Simulation summary

LAK on r²SCAN geometries run on Si (Fd-3m) substitutionally doped with 1.5×10²¹ cm⁻³ Ti (3.12 at.%), periodic dopants in the neutral charge state, lattice vectors of the r2SCAN-relaxed undoped host, spin-orbit effects omitted (remark: not checked against measurements) finished: free carriers per dopant in the host bands = 0.00